Simulation summary

When (Li, Nb) co-doped layered hexagonal GaN with 12.5% Li and 12.5% Nb on the cation sites, layers held flat (fully relaxed, single Ga36Li6Nb6N48 SQS) is calculated with LDA (remark: not checked against measurements), the energy difference from the wurtzite phase, E − E_wurtzite is 188.5 meV per formula unit. When (Mg, Hf) co-doped layered hexagonal GaN with 8.33% Mg and 8.33% Hf on the cation sites, layers held flat (fully relaxed, single Ga40Mg4Hf4N48 SQS) is calculated with PBEsol (remark: not checked against measurements), the energy difference from the wurtzite phase, E − E_wurtzite is 322.3 meV per formula unit.